First-principles data

* tetragonal SrTeSe$_2$ [P4mm]: LDA formation energy from the elements -0.99 eV atom⁻¹